Simulation summary

| Crystal | Symmetry | System | Functional | Substitution energy [eV] |
|---|---|---|---|---|
| Ga₆AlSb₇ | No. 44 | Ge-for-Ga substitution (site 2 of 3), 1 in 12 | MACE-MPA-0 (machine-learned potential) | 0.79 |